Simulation summary

PET-OMat-S (machine-learned potential) gives Ti₂CoNi [I4/mmm, #139] a B0 of 144 GPa.

PET-OMat-S (machine-learned potential) predicts that CuGe2SeTe2 [Imm2] has a formation enthalpy of -0.08 eV per atom.